Relaxed structures from a DFT study of Ti on Hf's site near the interface of monoclinic HfO2(001) on amorphous SiO2

They can include metastable forms and reference structures, such as a clean host or a free molecule. Learned potentials proposed many of the starting structures, and made any amorphous part.

A periodic cell (Hf49O178Si39Ti, charge -1, net moment 1 μB), relaxed in r2SCAN:
267
Lattice="11.4649 0 0 0.1224 11.5557 0 0 0 26.6217" pbc="T T T"
O 0.478 4.028 -0.001
O 3.395 11.287 0.03
O 10.434 1.797 0.09
O 1.06 6.65 0.055
O 7.819 8.81 0.067
O 2.987 8.46 0.176
O 6.145 4.157 0.292
O 2.747 2.284 0.519
O 9.607 5.282 0.507
O 7.393 0.264 0.627
O 0.609 9.397 0.725
Hf 5.623 11.393 0.69
O 5.417 6.988 0.766
Hf 10.201 9 0.961
Hf 0.738 2.214 1.209
Hf 7.748 4.48 1.243
Ti 3.695 6.841 1.321
Hf 9.08 0.752 1.401
Hf 4.702 3.22 1.394
Hf 0.16 5.588 1.528
Hf 2.319 10.012 1.474
Hf 6.841 7.987 1.648
O 3.595 4.925 1.745
O 1.192 0.333 1.791
O 8.284 2.673 1.812
O 5.845 9.715 1.867
O 10.638 7.301 2.011
O 5.463 1.473 2.356
O 10.113 10.699 2.432
O 0.917 3.777 2.511
O 7.737 6.157 2.46
O 3.275 8.385 2.629
O 10.787 1.76 2.734
O 8.616 8.648 2.734
O 3.88 10.992 2.743
O 6.277 4.031 2.823
O 1.667 6.298 2.807
O 3.538 2.87 3.234
O 10.315 5.095 3.212
O 8.107 0.546 3.29
O 1.287 9.768 3.351
O 5.882 7.592 3.499
Hf 0.214 0.003 3.642
Hf 7.126 2.291 3.675
Hf 2.607 4.632 3.674
Hf 9.487 6.954 3.694
Hf 4.823 9.375 3.729
Hf 3.961 1.05 4
Hf 10.846 3.359 4.13
Hf 1.764 7.943 4.145
Hf 8.67 10.283 4.084
Hf 6.301 5.708 4.159
O 1.932 0.814 4.407
O 8.841 3.035 4.505
O 4.308 5.393 4.485
O 6.649 10.038 4.453
O 11.212 7.567 4.566
O 5.852 1.309 5.032
O 1.293 3.641 5.088
O 8.207 5.923 5.116
O 10.544 10.54 5.06
O 3.649 8.25 5.182
O 11.139 1.463 5.336
O 4.357 10.731 5.345
O 6.586 3.777 5.387
O 2.05 6.078 5.419
O 8.934 8.382 5.386
O 3.587 2.049 5.911
O 8.275 11.296 5.933
O 10.485 4.385 5.958
O 1.357 8.945 5.962
O 5.949 6.59 6.062
Hf 1.586 1.74 6.269
Hf 8.467 4.054 6.333
Hf 10.836 8.62 6.339
Hf 6.276 10.963 6.278
Hf 3.918 6.361 6.373
Hf 9.9 0.413 6.697
Hf 5.306 2.747 6.703
Hf 3.106 9.653 6.741
Hf 0.761 5.06 6.771
Hf 7.693 7.344 6.781
O 2.122 11.442 7.035
O 8.963 2.235 7.13
O 4.358 4.534 7.145
O 6.706 9.122 7.103
O 11.299 6.849 7.236
O 6.207 1.052 7.657
O 1.646 3.359 7.708
O 10.875 10.277 7.655
O 8.569 5.653 7.775
O 4.001 7.954 7.783
O 4.776 10.523 7.933
O 0.093 1.295 7.952
O 7.012 3.63 7.997
O 2.436 5.923 8.047
O 9.345 8.195 8.043
O 8.823 0.083 8.527
O 4.275 2.432 8.547
O 2.014 9.306 8.526
O 11.144 4.705 8.627
O 6.661 7.034 8.696
Hf 7.908 1.874 8.894
Hf 5.665 8.808 8.937
Hf 1.082 11.114 8.869
Hf 3.316 4.21 8.968
Hf 10.228 6.513 9.063
Hf 4.705 0.598 9.276
Hf 0.158 2.893 9.363
Hf 7.097 5.203 9.427
Hf 2.494 7.555 9.45
Hf 9.38 9.835 9.352
O 2.705 0.254 9.664
O 7.392 9.534 9.73
O 9.633 2.44 9.873
O 5.09 4.892 9.866
O 0.525 7.105 9.922
O 11.259 10.121 10.211
O 6.591 0.833 10.254
O 2.018 3.171 10.302
O 8.956 5.385 10.416
O 4.426 7.731 10.405
O 0.456 0.987 10.546
O 7.327 3.292 10.537
O 5.134 10.228 10.515
O 2.823 5.596 10.645
O 9.686 7.913 10.741
O 4.317 1.616 11.074
O 2.108 8.839 11.12
O 8.968 10.95 11.147
O 11.25 3.871 11.265
Hf 2.314 1.202 11.517
O 6.71 6.113 11.537
Hf 9.212 3.627 11.587
Hf 4.707 5.918 11.631
Hf 7.059 10.45 11.601
Hf 0.116 8.249 11.71
Hf 6.13 2.189 11.789
Hf 10.753 11.527 11.832
Hf 3.851 9.46 11.9
Hf 1.552 4.585 12.03
Hf 8.419 7.021 12.364
O 7.529 8.75 12.378
O 3.031 11.144 12.36
O 5.005 3.844 12.502
O 1.463 6.879 12.582
O 11.01 9.832 12.723
O 9.64 1.647 12.802
O 2.531 2.88 12.839
O 7.206 0.661 12.884
O 7.606 3.068 13.05
O 4.006 7.718 13.021
O 0.698 0.663 13.148
O 9.359 4.922 13.106
O 5.461 10.489 13.096
O 10.49 7.062 13.177
O 3.289 5.391 13.287
Si 3.987 3.08 13.539
O 4.772 1.578 13.609
Si 8.248 1.7 13.644
Si 2.716 6.884 13.6
O 0.486 4.776 13.671
Si 10.595 5.577 13.945
Si 5.029 0.033 14.242
O 1.605 9.832 14.277
O 8.098 6.926 14.36
Si 0.839 11.301 14.466
O 3.84 3.465 15.06
O 2.296 7.408 15.083
O 3.932 11.016 15.098
O 10.795 11.047 15.062
O 8.2 1.677 15.272
O 6.133 0.243 15.395
Si 1.601 8.803 15.542
O 8.949 9.144 15.543
O 10.416 5.388 15.553
O 1.532 0.427 15.717
Si 8.241 7.679 15.755
O 11.511 8.649 15.943
Si 10.346 9.793 15.998
Si 6.883 1.393 16.227
Si 2.903 11.128 16.319
O 5.993 2.754 16.411
O 6.774 7.851 16.396
Si 4.591 3.588 16.468
O 4.739 5.179 16.699
O 2.422 9.609 16.704
O 9.057 6.938 16.981
Si 10.271 5.879 17.083
O 3.553 2.993 17.545
O 10.237 10.341 17.5
O 3.427 0.335 17.579
O 0.181 6.584 17.572
O 4.583 7.722 17.646
O 7.195 0.801 17.701
Si 6.1 8.32 17.768
Si 4.215 6.154 17.889
O 6.345 9.906 17.855
O 2.643 6.003 18.143
O 10.022 4.727 18.245
Si 3.106 1.706 18.395
O 1.531 1.728 18.724
Si 7.04 11.093 18.709
Si 1.223 6.395 18.785
Si 10.077 10.608 19.07
O 5.041 5.623 19.172
O 6.681 7.689 19.161
O 10.76 0.398 19.447
O 8.479 10.717 19.371
O 1.358 7.754 19.629
O 4.017 1.745 19.714
Si 10.721 4.414 19.711
O 0.665 5.218 19.744
Si 0.401 1.493 19.866
O 10.76 9.403 19.917
O 5.948 11.372 19.865
O 11.034 2.862 19.994
Si 6.168 6.411 20.011
O 7.409 5.441 20.309
Si 0.742 8.948 20.503
O 1.824 10.166 20.457
Si 4.845 0.781 20.705
O 9.809 4.883 20.968
O 1.193 1.031 21.226
O 5.433 6.799 21.414
O 3.691 0.002 21.568
O 5.887 1.666 21.555
Si 8.327 5.017 21.575
Si 2.206 11.261 21.607
O 5.258 4.166 21.871
O 0.567 8.506 22.052
O 7.765 3.586 22.163
Si 6.258 2.995 22.374
Si 5 5.65 22.472
O 8.228 6.198 22.697
O 3.467 5.668 22.917
O 1.742 10.62 23.038
Si 0.832 9.302 23.445
O 5.907 5.813 23.801
O 5.985 2.575 23.917
Si 7.3 6.598 23.995
O 10.887 9.722 24.083
O 6.979 8.154 24.23
O 10.128 0.608 24.305
O 1.592 4.616 24.262
O 11.118 2.941 24.386
Si 3.091 5.149 24.411
O 8.312 10.298 24.447
O 1.576 8.339 24.494
O 3.47 1.508 24.582
O 10.615 5.474 24.724
Si 9.819 10.678 24.821
Si 4.74 2.505 24.929
O 4.058 3.983 24.993
Si 0.225 4.316 25.028
Si 11.034 1.568 25.196
O 8.062 6.009 25.301
Si 7.216 9.404 25.273
O 3.2 6.431 25.364
O 1.086 1.077 25.66
O 5.918 10.276 25.654
Si 9.615 6.212 25.768
Si 2.079 7.556 25.81
Si 2.721 1.092 25.974
O 10.027 7.723 25.996
O 5.158 1.86 26.369
O 9.915 10.75 26.437

A periodic cell (Hf49O178Si39Ti, charge -1, net moment 1 μB), relaxed in r2SCAN:
267
Lattice="11.4649 0 0 0.1224 11.5557 0 0 0 26.6217" pbc="T T T"
O 0.503 4.03 0.031
O 10.465 1.813 0.084
O 0.998 6.67 0.097
O 2.903 8.541 0.145
O 7.926 8.875 0.126
O 3.419 11.28 0.059
O 6.158 4.117 0.277
O 2.758 2.267 0.501
O 9.631 5.287 0.523
O 0.613 9.255 0.476
O 7.434 0.245 0.618
O 5.617 6.923 0.655
Hf 5.653 11.409 0.686
Ti 3.804 6.835 0.869
Hf 10.017 8.997 0.95
Hf 0.762 2.213 1.204
Hf 7.744 4.495 1.23
Hf 9.107 0.779 1.391
Hf 4.691 3.231 1.367
Hf 2.396 10.04 1.54
Hf 0.142 5.573 1.553
Hf 6.839 7.99 1.681
O 1.171 0.286 1.755
O 8.3 2.687 1.801
O 3.641 4.938 1.76
O 5.822 9.707 1.865
O 10.607 7.338 1.984
O 5.467 1.454 2.354
O 10.115 10.683 2.384
O 0.912 3.749 2.522
O 7.752 6.16 2.477
O 3.272 8.368 2.617
O 10.8 1.738 2.728
O 8.615 8.661 2.721
O 3.851 10.975 2.75
O 6.288 4.029 2.812
O 1.573 6.261 2.864
O 3.526 2.849 3.207
O 10.307 5.098 3.223
O 8.13 0.553 3.278
O 1.214 9.721 3.255
O 5.861 7.567 3.47
Hf 2.646 4.654 3.621
Hf 0.333 11.547 3.627
Hf 7.135 2.295 3.664
Hf 9.497 6.953 3.695
Hf 4.808 9.341 3.727
Hf 3.971 1.057 3.997
Hf 10.866 3.355 4.131
Hf 1.778 7.917 4.113
Hf 8.663 10.294 4.08
Hf 6.312 5.689 4.159
O 1.931 0.785 4.39
O 6.65 10.02 4.443
O 8.851 3.03 4.499
O 4.325 5.379 4.496
O 11.214 7.564 4.559
O 5.861 1.308 5.022
O 10.54 10.547 5.036
O 1.307 3.643 5.086
O 8.216 5.922 5.119
O 3.656 8.24 5.18
O 11.146 1.464 5.328
O 4.361 10.723 5.333
O 6.595 3.775 5.378
O 2.067 6.091 5.424
O 8.938 8.384 5.374
O 3.593 2.045 5.89
O 1.36 8.98 5.91
O 8.274 11.297 5.92
O 10.495 4.381 5.953
O 5.958 6.598 6.05
Hf 1.589 1.743 6.255
Hf 8.48 4.05 6.326
Hf 10.851 8.616 6.323
Hf 6.274 10.956 6.269
Hf 3.927 6.354 6.371
Hf 9.903 0.413 6.687
Hf 5.313 2.743 6.697
Hf 3.103 9.65 6.729
Hf 0.779 5.057 6.756
Hf 7.702 7.342 6.775
O 2.134 11.448 7.032
O 8.969 2.232 7.125
O 4.372 4.529 7.145
O 6.712 9.121 7.097
O 11.313 6.851 7.225
O 6.209 1.045 7.647
O 10.877 10.278 7.635
O 1.655 3.352 7.702
O 8.575 5.649 7.769
O 4 7.954 7.777
O 0.095 1.292 7.941
O 4.779 10.518 7.923
O 7.016 3.624 7.989
O 2.444 5.914 8.042
O 9.351 8.19 8.033
O 8.823 0.077 8.513
O 4.274 2.422 8.535
O 1.999 9.295 8.502
O 11.153 4.702 8.616
O 6.663 7.029 8.686
Hf 7.91 1.869 8.887
Hf 5.666 8.803 8.928
Hf 1.084 11.113 8.857
Hf 3.32 4.203 8.963
Hf 10.234 6.508 9.052
Hf 4.705 0.591 9.268
Hf 9.38 9.831 9.339
Hf 0.16 2.89 9.354
Hf 7.103 5.199 9.419
Hf 2.494 7.552 9.44
O 2.707 0.24 9.663
O 7.394 9.527 9.722
O 9.635 2.434 9.865
O 5.095 4.885 9.86
O 0.527 7.101 9.913
O 6.589 0.829 10.243
O 11.257 10.119 10.195
O 2.02 3.165 10.297
O 8.96 5.377 10.404
O 4.427 7.725 10.396
O 0.458 0.984 10.536
O 7.329 3.286 10.529
O 5.134 10.223 10.505
O 2.826 5.59 10.634
O 9.687 7.908 10.732
O 4.317 1.608 11.068
O 2.107 8.841 11.103
O 8.965 10.952 11.13
O 11.251 3.865 11.256
Hf 2.314 1.198 11.514
O 6.713 6.111 11.529
Hf 9.213 3.624 11.58
Hf 4.709 5.915 11.62
Hf 7.059 10.448 11.591
Hf 0.112 8.248 11.698
Hf 6.13 2.186 11.781
Hf 10.749 11.529 11.816
Hf 3.849 9.459 11.891
Hf 1.554 4.58 12.021
Hf 8.417 7.021 12.365
O 7.533 8.753 12.373
O 3.027 11.139 12.359
O 5.005 3.838 12.487
O 1.461 6.875 12.562
O 11.002 9.832 12.707
O 9.638 1.645 12.794
O 2.533 2.877 12.839
O 7.204 0.659 12.873
O 7.605 3.066 13.043
O 4.001 7.721 13.013
O 0.69 0.653 13.139
O 9.358 4.925 13.096
O 5.46 10.488 13.082
O 10.488 7.065 13.173
O 3.289 5.391 13.268
Si 3.992 3.08 13.534
O 4.768 1.574 13.61
Si 8.245 1.697 13.637
Si 2.711 6.881 13.584
O 0.486 4.777 13.659
Si 10.594 5.577 13.936
Si 5.024 0.024 14.234
O 1.59 9.812 14.26
O 8.081 6.928 14.358
Si 0.826 11.282 14.452
O 3.872 3.503 15.046
O 2.28 7.389 15.067
O 3.928 10.996 15.084
O 10.783 11.03 15.053
O 8.194 1.667 15.264
O 6.131 0.226 15.385
O 10.412 5.385 15.542
Si 1.585 8.783 15.526
O 8.929 9.137 15.555
O 1.524 0.406 15.7
Si 8.221 7.67 15.762
O 11.494 8.63 15.925
Si 10.334 9.78 15.995
Si 6.881 1.371 16.223
Si 2.892 11.102 16.302
O 5.984 2.724 16.422
O 6.76 7.834 16.417
Si 4.591 3.571 16.475
O 2.41 9.585 16.685
O 4.767 5.148 16.764
O 9.042 6.921 16.977
Si 10.26 5.867 17.074
O 3.515 2.959 17.503
O 10.244 10.326 17.499
O 3.41 0.304 17.565
O 0.161 6.582 17.571
O 4.56 7.702 17.647
O 7.203 0.772 17.692
Si 6.073 8.307 17.783
Si 4.196 6.138 17.919
O 6.314 9.895 17.857
O 2.617 5.973 18.117
O 10.013 4.707 18.225
Si 3.072 1.679 18.366
O 1.497 1.695 18.692
Si 7.029 11.074 18.706
Si 1.209 6.379 18.776
Si 10.068 10.582 19.07
O 4.973 5.65 19.248
O 6.629 7.698 19.195
O 8.466 10.676 19.363
O 10.731 0.38 19.456
O 1.366 7.738 19.616
O 3.98 1.731 19.683
Si 10.704 4.398 19.695
O 0.645 5.207 19.735
Si 0.381 1.474 19.853
O 10.762 9.381 19.915
O 5.944 11.379 19.862
O 11.021 2.848 19.98
Si 6.121 6.431 20.068
O 7.372 5.463 20.331
O 1.824 10.155 20.445
Si 0.75 8.93 20.494
Si 4.826 0.793 20.682
O 9.782 4.869 20.941
O 1.184 1.021 21.208
O 5.853 1.723 21.494
O 5.427 6.817 21.489
O 3.684 0.007 21.557
Si 8.313 5.026 21.573
Si 2.2 11.256 21.593
O 5.198 4.194 21.974
O 0.588 8.479 22.043
O 7.733 3.605 22.161
Si 6.229 3.009 22.378
Si 4.997 5.691 22.581
O 8.274 6.205 22.704
O 1.724 10.615 23.022
O 3.513 5.814 23.128
Si 0.777 9.318 23.42
O 6.026 2.473 23.897
O 5.982 5.809 23.856
O 10.794 9.78 23.945
Si 7.367 6.59 24.019
O 10.12 0.668 24.301
O 1.682 4.638 24.341
O 7.085 8.15 24.286
O 11.2 2.962 24.391
O 8.285 10.377 24.481
O 3.502 1.423 24.573
Si 3.176 5.177 24.604
O 1.396 8.399 24.587
O 10.671 5.471 24.735
Si 9.813 10.732 24.79
Si 4.775 2.424 24.905
O 4.117 3.887 24.958
Si 0.303 4.334 25.05
Si 11.068 1.59 25.187
O 8.118 5.976 25.317
Si 7.262 9.414 25.307
O 1.103 1.045 25.646
O 3.362 6.236 25.733
O 5.932 10.216 25.701
Si 9.667 6.195 25.771
Si 2.736 1.062 25.965
O 10.051 7.728 25.963
Si 1.432 8.125 26.185
O 5.186 1.806 26.361
O 9.985 10.749 26.404

A periodic cell (Hf49O178Si39Ti, charge -1, net moment 1 μB), relaxed in r2SCAN:
267
Lattice="11.4649 0 0 0.1224 11.5557 0 0 0 26.6217" pbc="T T T"
O 0.529 4.072 0.047
O 10.49 1.836 0.1
O 2.907 8.656 0.102
O 7.931 8.851 0.115
O 3.457 11.331 0.092
O 1.138 6.724 0.176
O 6.173 4.161 0.299
O 2.774 2.311 0.512
O 9.645 5.298 0.527
O 0.595 9.3 0.517
O 7.449 0.261 0.628
O 5.433 7.022 0.748
Hf 5.667 11.409 0.71
Ti 3.531 6.76 0.867
Hf 9.994 9.014 0.978
Hf 0.781 2.234 1.225
Hf 7.768 4.501 1.25
Hf 9.12 0.792 1.403
Hf 4.725 3.244 1.401
Hf 0.159 5.595 1.575
Hf 6.78 7.951 1.642
Hf 2.42 10.071 1.55
O 1.194 0.317 1.775
O 8.315 2.692 1.817
O 3.656 4.935 1.802
O 5.85 9.731 1.888
O 10.628 7.353 1.994
O 5.486 1.465 2.375
O 10.132 10.701 2.396
O 0.923 3.772 2.54
O 7.758 6.169 2.473
O 3.272 8.374 2.606
O 10.815 1.756 2.743
O 8.627 8.677 2.728
O 6.306 4.032 2.832
O 3.87 10.986 2.767
O 1.629 6.274 2.859
O 3.541 2.852 3.233
O 10.324 5.117 3.229
O 8.144 0.562 3.291
O 1.233 9.742 3.274
O 5.898 7.585 3.509
Hf 0.219 0.005 3.643
Hf 7.147 2.298 3.685
Hf 2.653 4.646 3.661
Hf 9.495 6.978 3.699
Hf 4.832 9.343 3.73
Hf 3.983 1.058 4.02
Hf 10.872 3.369 4.145
Hf 1.788 7.938 4.12
Hf 8.669 10.297 4.086
Hf 6.321 5.704 4.171
O 1.942 0.793 4.41
O 8.863 3.044 4.511
O 4.336 5.387 4.513
O 6.659 10.039 4.461
O 11.224 7.575 4.563
O 5.872 1.315 5.043
O 10.549 10.555 5.047
O 1.315 3.645 5.103
O 8.225 5.932 5.124
O 3.663 8.245 5.182
O 11.154 1.473 5.341
O 4.372 10.726 5.346
O 6.607 3.78 5.396
O 2.073 6.093 5.433
O 8.948 8.393 5.385
O 3.603 2.05 5.912
O 1.371 8.986 5.924
O 8.285 11.303 5.936
O 10.505 4.393 5.965
O 5.968 6.597 6.071
Hf 1.598 1.748 6.273
Hf 8.488 4.061 6.34
Hf 10.86 8.625 6.331
Hf 6.285 10.964 6.285
Hf 3.935 6.362 6.383
Hf 9.911 0.42 6.698
Hf 5.324 2.752 6.714
Hf 3.115 9.657 6.738
Hf 0.787 5.067 6.773
Hf 7.711 7.35 6.786
O 2.145 11.454 7.045
O 8.978 2.241 7.137
O 6.721 9.127 7.109
O 4.377 4.536 7.158
O 11.323 6.861 7.237
O 10.888 10.285 7.647
O 6.22 1.055 7.664
O 1.664 3.361 7.718
O 8.585 5.658 7.78
O 4.012 7.963 7.786
O 4.789 10.527 7.936
O 0.107 1.3 7.954
O 7.027 3.634 8.004
O 9.361 8.199 8.043
O 2.454 5.925 8.055
O 8.836 0.088 8.528
O 2.011 9.303 8.514
O 4.286 2.432 8.553
O 11.162 4.712 8.63
O 6.675 7.038 8.701
Hf 7.92 1.877 8.9
Hf 5.676 8.812 8.941
Hf 1.096 11.119 8.869
Hf 3.329 4.212 8.976
Hf 10.243 6.519 9.064
Hf 4.716 0.599 9.282
Hf 0.171 2.899 9.368
Hf 7.112 5.208 9.433
Hf 9.391 9.839 9.35
Hf 2.505 7.562 9.452
O 2.717 0.249 9.676
O 7.404 9.539 9.733
O 9.646 2.443 9.878
O 5.105 4.895 9.873
O 0.538 7.111 9.926
O 11.268 10.127 10.208
O 6.601 0.838 10.259
O 2.031 3.173 10.311
O 8.97 5.388 10.418
O 4.436 7.734 10.407
O 0.469 0.993 10.548
O 7.34 3.295 10.543
O 5.146 10.231 10.519
O 2.835 5.599 10.648
O 9.697 7.918 10.742
O 4.328 1.616 11.083
O 2.118 8.852 11.116
O 8.977 10.959 11.144
O 11.262 3.874 11.269
Hf 2.324 1.206 11.526
O 6.722 6.119 11.541
Hf 9.224 3.632 11.593
Hf 4.718 5.924 11.633
Hf 7.07 10.457 11.603
Hf 0.124 8.259 11.71
Hf 6.142 2.195 11.795
Hf 10.76 11.538 11.829
Hf 3.86 9.469 11.904
Hf 1.565 4.589 12.034
Hf 8.428 7.029 12.371
O 7.542 8.759 12.382
O 3.04 11.149 12.373
O 5.016 3.847 12.502
O 1.472 6.887 12.576
O 11.015 9.843 12.72
O 9.65 1.654 12.807
O 7.216 0.668 12.888
O 2.544 2.885 12.851
O 4.013 7.729 13.025
O 0.703 0.664 13.149
O 7.616 3.075 13.057
O 9.37 4.933 13.107
O 5.473 10.497 13.095
O 10.498 7.075 13.182
O 3.299 5.4 13.283
Si 4.001 3.088 13.547
O 4.78 1.583 13.623
Si 2.722 6.89 13.598
Si 8.258 1.706 13.651
O 0.498 4.787 13.672
Si 10.606 5.588 13.946
Si 5.038 0.033 14.247
O 1.604 9.825 14.273
O 8.091 6.933 14.365
Si 0.84 11.295 14.463
O 3.874 3.504 15.06
O 2.294 7.402 15.081
O 3.942 11.003 15.097
O 10.798 11.045 15.066
O 8.206 1.677 15.278
O 6.143 0.238 15.4
Si 1.598 8.796 15.54
O 8.945 9.147 15.549
O 10.423 5.398 15.551
O 1.54 0.42 15.71
Si 8.234 7.683 15.763
O 11.508 8.644 15.938
Si 10.346 9.791 16
Si 6.893 1.385 16.236
Si 2.906 11.116 16.314
O 5.996 2.74 16.43
O 6.772 7.857 16.415
Si 4.602 3.584 16.484
O 2.421 9.599 16.7
O 4.775 5.164 16.762
O 9.052 6.937 16.984
Si 10.27 5.882 17.082
O 3.533 2.977 17.524
O 10.24 10.332 17.505
O 3.426 0.321 17.575
O 0.172 6.595 17.581
O 7.21 0.79 17.707
O 4.576 7.718 17.652
Si 6.088 8.324 17.783
Si 4.211 6.153 17.921
O 6.324 9.912 17.867
O 2.633 5.992 18.126
O 10.023 4.72 18.232
Si 3.086 1.693 18.379
O 1.509 1.707 18.7
Si 7.037 11.09 18.719
Si 1.222 6.389 18.783
Si 10.074 10.592 19.076
O 4.996 5.662 19.244
O 6.655 7.708 19.188
O 8.474 10.692 19.376
O 10.744 0.387 19.457
O 1.372 7.744 19.632
O 3.987 1.742 19.701
Si 10.719 4.407 19.698
O 0.664 5.208 19.736
Si 0.391 1.483 19.857
O 10.768 9.39 19.919
O 5.951 11.391 19.876
O 11.028 2.855 19.982
Si 6.147 6.442 20.06
O 7.395 5.471 20.327
Si 0.753 8.938 20.504
O 1.83 10.161 20.457
Si 4.833 0.802 20.699
O 9.803 4.88 20.948
O 1.191 1.03 21.214
O 5.859 1.732 21.514
O 5.456 6.833 21.481
O 3.689 0.014 21.571
Si 8.332 5.037 21.573
Si 2.204 11.264 21.604
O 5.218 4.207 21.977
O 0.582 8.492 22.053
O 7.75 3.618 22.161
Si 6.247 3.022 22.387
Si 5.026 5.71 22.572
O 8.294 6.22 22.7
O 1.721 10.626 23.032
O 3.537 5.843 23.115
Si 0.763 9.336 23.428
O 6.055 2.496 23.91
O 6.005 5.828 23.851
O 10.781 9.806 23.944
Si 7.386 6.618 24.01
O 10.135 0.693 24.324
O 7.094 8.177 24.266
O 11.239 2.979 24.409
O 1.704 4.684 24.358
O 8.284 10.405 24.495
O 3.529 1.45 24.59
Si 3.209 5.195 24.581
O 1.359 8.413 24.604
O 10.697 5.493 24.75
Si 9.811 10.758 24.805
Si 4.806 2.448 24.921
O 4.141 3.911 24.94
Si 0.327 4.357 25.065
Si 11.096 1.607 25.206
O 8.139 6.021 25.315
Si 7.265 9.426 25.311
O 1.13 1.062 25.662
O 3.436 6.253 25.718
O 5.941 10.23 25.716
Si 9.685 6.215 25.781
Si 2.764 1.1 25.985
O 10.114 7.732 25.992
Si 1.424 8.209 26.212
O 5.211 1.843 26.382
O 9.98 10.763 26.419
